Zr3In2Al(110) surface in P4/mmm, 4.4 Å thick film | r²SCAN | density of states within about 0.2 eV of the Fermi energy 1.886 states/eV per atom
ScAg2Zn(010) surface in Cmcm, 10.2 Å thick film | PBEsol | surface formation energy 1.1 J m⁻²
YBiO2Se in Cmcm | HSE06 | mean separation ⟨d⟩ between yttrium and its 4 closest neighbors 2.253 Å
LaBiO4 in P21/c, Ge_Bi defect, 1 in every 4 substituted | PBEsol | total spin magnetic moment of the cell 1 Bohr magnetons | largest atomic spin magnetic moment 0.171 Bohr magnetons
Sr3LaFe4O12 in Im-3m, N_i⁰ defect, 40 atoms/cell | r²SCAN (remark: doubtful) | total spin magnetic moment of the cell 30.44 Bohr magnetons
Cs3HSe2O8 phase III, K_Cs defect (9-fold site), 1 in every 6 substituted | HSE06 | a-axis length 11.48 Å | lattice parameter b 6.270 Å | lattice parameter c 8.869 Å | volume change per atom -2.119 %
Ir2ZnAl(110) surface in Fm-3m, 8.5 Å thick film | HSE06 | theoretical bandgap energy 0.0 eV
WRuO4(100) surface in Cmmm, 13.5 Å thick film | r²SCAN | mean distance to the closest neighbouring atom 1.919 Å | slab thickness d between the centres of the outermost atoms 13.39 Å | shortest nearest-neighbor distance 1.789 Å
ZrPd2Si2(010) surface in Cmc21, 5.6 Å thick film | r²SCAN | work function 4.2 eV
TaRu3 in P63/mmc, Ta_Ru⁰ defect, 24 atoms/cell | HISS | density of states within about 0.4 eV of the Fermi energy 0.667 states/eV per atom
CrPd4 in I4/m | PET-OMat-S (machine-learned potential) (remark: not the ground state) | mean atomic volume 15 Å³ per atom
YPtPdIn in P63mc, V_Pd⁰ defect, relative to the pure elements, supercell of 32 atoms | vdW-DF3-opt1 (remark: doubtful: it includes the strain energy of another functional's geometry) | formation energy E_f 1.6 eV
Hf3ZrIr2Ga6 in R3m | PET-OMat-S (machine-learned potential) | bulk modulus B_0 146 GPa
ordered Mg0.25Zn0.75O, (100) film, roughly 11 angstroms thick | HSE12 | theoretical smallest valence-to-conduction band gap at the same k-point 3.802 eV
LaNi2Si2(100) surface in P4/nmm, 4.0 Å thick film | r²SCAN | theoretical bandgap energy 0.0 eV
Fe2Pt3 in Fdd2 | r²SCAN | mean atomic volume 14 Å³ per atom
Y2IrNi in Fm-3m, V_Ir⁰ defect, relative to the pure elements, supercell of 32 atoms | optB88-vdW (remark: doubtful: it includes the strain energy of another functional's geometry) | formation energy E_f 2.2 eV
NaCuAgPS4 in I-4 | DD-RSH-CAM | theoretical bandgap energy 3.4 eV
LaBiO2Se(010) surface in P21/m, 8.1 Å thick film | HSE06 | ionization potential 4.8 eV
rutile TiO2 in P42/mnm, Sr substituting for Ti, 1 in 16 | r²SCAN (remark: doubtful: the moment doesn't fit the electron count, so bands are partly filled on this k-mesh) | theoretical widest DOS gap near the Fermi level E_F 1.291 eV | theoretical energy gap between occupied and unoccupied states 0.000 eV; vs experiment: undoped TiO2 (rutile, P42/mnm): band gap 3.0 eV (bulk)
Al2TeSe4 in I4/m, Se_Te⁰ defect, 28 atoms/cell | evGW0@PBEsol | theoretical widest DOS gap near the Fermi level E_F 2.339 eV | theoretical energy gap between occupied and unoccupied states 2.339 eV
Mg3Y3IrPt2 in P31m, N_i⁰ defect, 27 atoms/cell | mBEEF | density of states within about 0.4 eV of the Fermi energy 0.545 states/eV per atom
Hf3PtSe8 in C2/m | r²SCAN+D3(BJ)-ATM | CBM effective mass 0.44 m0
IrNiCu2 in P4mm | HSE06 | density of states within about 0.2 eV of the Fermi energy 0.623 states/eV per atom | average v_F 4.228 10⁵ m/s